When the In_Ca defect in calcium oxide CaO (sublattice concentration 1/27) is calculated with BLYP (remark: doubtful: it includes the strain energy of another functional's geometry), the ΔE_sub is 5.04 eV.
When intermetallic CaSc4Zn5(101) in No. 123 (film thickness 13.2 Å) is calculated with DFT (PBEsol), the electronic DOS in a window of about ±0.2 eV centered on the Fermi energy is 0.999 states/eV per atom.